{"formula": "gas-phase dissociative ionization e⁻ + TiF3(NMe2) → TiF2(NMe2)⁺ + F + 2 e⁻", "xc": "PBE0-D3(BJ)//ωB97X-D3(BJ)", "remark": "not checked against measurements", "reaction threshold energy from thermochemistry at 0 K [eV]": 13.19}
{"formula": "F⁺ fragment ion production via e⁻ + RhF(CO)3 → Rh(CO)3 + F⁺ + 2e⁻ in the gas phase", "xc": "CCSD(T)//ωB97X-D3(BJ)", "remark": "not checked against measurements", "reaction threshold energy from thermochemistry at 0 K [eV]": 21.69}
{"formula": "dissociative electron attachment to gas-phase CrS3 yielding S⁻ and CrS2", "xc": "ωB97M-V//ωB97X-D3(BJ)", "remark": "not checked against measurements; unsure, as CCSD(T) disagrees; spin-contaminated", "reaction threshold energy from thermochemistry at 0 K [eV]": 0.71}
{"formula": "C migration at Ir(111) (toward the bulk)", "case": "carbon at 1.7 atoms per nm², moving from its lowest energy minimum at depths up to 2.15 Å to its lowest at depths of 2.15 to 4.3 Å", "xc": "RPBE + harmonic transition-state theory on rescaled rev-vdW-DF2 geometries and vibrations", "log₁₀ rate constant (s⁻¹) at 200 °C": -17.6, "log₁₀ rate constant (s⁻¹) at 300 °C": -12.3, "log₁₀ rate constant (s⁻¹) at 400 °C": -8.6}
{"formula": "WO3", "sg": "P21/c", "case": "antimony incorporated on the tungsten sublattice", "xc": "r²SCAN with HSE06 band edges", "remark": "the host's gap is unsure; the carriers probably lie mostly on the host's atoms; this method missed its lab check", "acceptor level (0/-1) above Ev [eV]": 0.95, "acceptor level (0/-1) below Ec [eV]": 2.15}
{"formula": "amorphous InGaZnO4", "case": "Ga atom (bonded to 4 O; 3.47 Å from the defect) at an O vacancy holding two H (charge 0; as two H on metals; the missing O was bonded to 3 In and 1 Ga; nearest metals Ga at 1.7 Å, In at 2.1 Å, In at 2.3 Å, In at 2.6 Å and Zn at 3.4 Å)", "xc": "r2SCAN", "remark": "such values missed their lab check; a learned potential made the glass", "⁷¹Ga quadrupole coupling constant (C_Q) [MHz]": 25.6, "asymmetry parameter η of the electric field gradient tensor": 0.57}
{"formula": "monoclinic HfO2", "sg": "P21/c", "case": "S on O's site next to interstitial H, charge +1, on the O site with 3 Hf at 2.04 to 2.14 Å, atom: S with 5 Hf at 2.37 to 3.20 Å and 8 O at 2.67 to 3.02 Å, part of the defect", "xc": "r²SCAN ΔSCF", "remark": "such values missed their lab check, which had only other elements", "S 2p XPS chemical shift vs. S on the O site (q = 0) [eV]": 0.31, "initial-state contribution to the S 2p core-level shift relative to substitutional S on the O site in charge state 0 [eV]": 0.32, "final-state screening term in ΔEB(S 2p) relative to S_O(q = 0) [eV]": -0.01}
{"formula": "an O vacancy with added N near the interface of amorphous Al2O3 on amorphous InGaZn4O7", "case": "0.1 Å into the amorphous Al2O3 from interface 1", "xc": "r2SCAN", "remark": "one site in one model; a nearby site is lower; a lower state of another sort isn't counted; a lower structure may be missing; includes a wider rearrangement of the stack; not checked against measurements", "energy gain on capture of a free N atom (positive if bound) without change of the charge state +2 [eV]": 2.76, "dissociation energy for release of a free N atom, EF = E_VBM of a-InGaZn4O7 [eV]": 2.76, "binding energy of N relative to a free N atom (positive if bound), Fermi level at midgap of amorphous InGaZn4O7 [eV]": 2.76}
{"formula": "the reaction MoO(NH)(OH)Cl* → Mo(NH)(OH)Cl* + O* on Mo/N-terminated β-Mo2N(001)", "xc": "RPBE//rev-vdW-DF2", "remark": "the program warned about an electronic state", "activation energy from the adsorbed reactant [eV]": 1.30}
{"formula": "amorphous In-Ga-Zn-O (In:Ga:Zn = 3:2:1)", "case": "O atom (bonded to 2 In and 2 Ga; 2.48 Å from the defect) at an O vacancy (charge 0; the missing O was bonded to 2 In and 1 Ga; nearest metals In at 1.7 Å, In at 1.8 Å, Ga at 2.4 Å, In at 3.0 Å and Ga at 3.4 Å)", "xc": "HSE06 on r²SCAN geometries", "remark": "such values missed their lab check; a learned potential made the glass", "¹⁷O quadrupolar coupling constant C_Q [MHz]": 3.44}
{"formula": "amorphous In-Ga-Zn oxide (In:Ga:Zn = 1:2:1)", "case": "Zn atom (bonded to 4 O; to 5 O without the defect; 2.58 Å from the defect) at an O vacancy holding one H (charge -1; as H on metal; the missing O was bonded to 1 In, 2 Ga and 1 Zn; nearest metals Ga at 1.6 Å, In at 1.8 Å, Ga at 2.1 Å, Zn at 2.6 Å and Zn at 3.6 Å)", "xc": "LAK on r²SCAN geometries", "remark": "such values missed their lab check; a learned potential made the glass; metals trap two of the electrons, and in HSE06 such forms are almost never as stable as charge +1", "⁶⁷Zn quadrupolar coupling constant C_Q [MHz]": 25.2}
{"formula": "Ru-site Cu in amorphous Ru50Zr50", "case": "site average", "xc": "PBEsol on r²SCAN geometries", "remark": "not checked against measurements; a learned potential made the glass; sites were chosen for an easy hop of the host's atom", "binding energy to a neighboring Ru vacancy (positive = attractive) [eV]": -0.12, "hopping barrier to a neighbouring vacant Ru site [eV]": 0.98}
{"formula": "Q³ α-cristobalite SiO2(101) surface (4.9 SiOH nm⁻²)", "case": "band of the O-H stretch of hydrogen-bonded OH bonded to Si (one mode per cell) at the reacting site after the step Hf-O-H* + HfCl4 → Hf-O-HfCl3* + HCl (earlier: HfCl4 binds at O-H and loses Cl as HCl, then H2O replaces the grafted group's Cl with OH, releasing HCl (three times)), cell area 1.6 nm²", "xc": "PBEsol", "remark": "not checked against measurements; the product may have lower forms", "infrared intensity per cell for polarization perpendicular to the surface [km/mol]": 180}
{"formula": "bare TiN(100) slab", "case": "reaction [C4H10O3P]* + Ru(dmbd)(CO)3 → [C4H10O3P]Ru(dmbd)(CO)2* + CO (Ru(dmbd)(CO)3 = tricarbonyl(2,3-dimethylbutadiene)ruthenium) at a full inhibitor layer of butylphosphonic acid (bound by BuPO3H2 → PC4H10O3* + ½ H2; 5.6 per nm²), lateral cell area 1.78 nm², under 10 Pa of gas", "xc": "transition-state theory on rev-vdW-DF2//r²SCAN+rVV10", "remark": "not checked against measurements; from a constrained structure, not a true saddle; with estimated vibrations", "Arrhenius Ea of the reaction from the adsorbed state at 250 °C [eV]": 7.63, "log k (base 10, k in s⁻¹) for the surface reaction from the adsorbed state at 250 °C": -62.4, "lg of the reactive collision probability at the surface at 250 °C": -78.2}
{"formula": "binding of the C4H4NO2⁻ anion to [Zn(H2O)6]²⁺ yielding [Zn(C4H4NO2)(H2O)5]⁺ + H2O in water", "case": "ligand, in any protonation state: succinimidate", "xc": "ωB97M-V/SMD//B3LYP-D4 with 12 explicit outer waters", "remark": "this method missed its lab check; the method's mean absolute error on like measurements is 1.8 log units; a structure keeps a stray imaginary mode", "decadic logarithm of the complexation constant at 25 °C": 4.7, "standard Gibbs free energy of reaction at 25 °C [kJ mol⁻¹]": -26.6}
{"formula": "SrHg2Sn2", "sg": "C2/m", "case": "r2SCAN-relaxed structure, b < c < a", "xc": "r²SCAN + spin-orbit coupling + Boltzmann transport with a constant mean free path", "remark": "the same calculation in r2SCAN missed its lab check; a component's sign depends on the scattering that is assumed", "low-field ordinary Hall constant at 295 K, averaged over field directions (positive if hole-like) [×10⁻¹⁰ m³/C]": -4.35}